Simulation summary

CH2 adsorbed on Ru(0001) precovered with 1.3 dmbd per nm², 1.59 nm² cell, dmbd: 2,3-dimethylbutadiene
functional: rev-vdW-DF2
shortest C–Ru bond length between adsorbate and surface: 2.06 Å
shortest H–Ru bond length between adsorbate and surface: 1.81 Å
maximum C–H bond distance in the adsorbate: 1.23 Å